Computed values

formula & symmetry & case & method & remark & result \\
\hline
Al8C3N4 & R-3m & Cl replacing N (Cl_N) (site 2 of 2), 1 in 12 & PET-MAD-S 1.6 (machine-learned potential) & - & ΔE_sub 4.68 eV \\
Ni12FeMn3 & Cmmm & neutral Mn vacancy (V_Mn) (site 1 of 2), 32-atom cell, from the pure elements & r2SCAN meta-GGA & - & E_f 2.92 eV \\
B1 zinc oxide & - & Fe replacing Zn (Fe_Zn), 1 in 16 & r2SCAN meta-GGA & doubtful: the moment doesn't fit the electron count, so bands are partly filled on this k-mesh & total spin magnetic moment of the cell 4.406 μ_B; largest local magnetic moment (spin contribution) 3.744 μ_B \\
(100)-oriented ZnMg3O4 surface & Imm2 & 5.2 Å film & SevenNet-l3i5 (machine-learned potential) & - & surface energy 1.10 J/m² \\